First-principles data

formula; system; method; remark; result
Al_Si at the coincidence-site-lattice interface between Si-terminated NiSi2(111) and O-terminated α-quartz SiO2(0001); one solute atom per 0.88 nm², matched at 7:4 surface cells, rotated by 19.1°, SiO2 strained by 2.4% and 2.4%; RPBE; "not checked against measurements; an idealized interface, with no sites tried inside the SiO2; the partner has distorted"; segregation energy from a substitutional site in bulk NiSi2 (negative if bound) (most stable site) -0.33 eV
Ru substituting for Ni at the Σ5 (210)[001] symmetric tilt grain boundary in fluorite NiSi2; substituting for Ni 3.0 Å from the boundary plane, one solute atom per 1.30 nm²; r²SCAN; not checked against measurements; segregation energy from a substitutional site in bulk NiSi2 (negative if bound) 0.06 eV
Si-site As at the coincidence heterointerface of NiSi2(111) (Si termination) with TaN(0001) (WC prototype, Ta termination); substituting for Si 2.6 Å from the interface plane, one solute atom per 0.88 nm², matched at 7:12 surface cells, rotated by 10.9°, TaN strained by -1% and -1%; r²SCAN; "not checked against measurements; an idealized interface, with no sites tried inside the TaN"; segregation energy from a substitutional site in bulk NiSi2 (negative if bound) -0.12 eV
P substituting for Ni at the metastable form of the coincidence interface of Si-terminated NiSi2(111) with N-terminated TiN(111); one solute atom per 0.88 nm², matched at 7:12 surface cells, rotated by 10.9°, TiN strained by -2.8% and -2.8%; RPBE; "not checked against measurements; an idealized interface, with no sites tried inside the TiN; the clean interface may be only metastable"; segregation energy from a substitutional site in bulk NiSi2 (negative if bound) (most stable site) -2.40 eV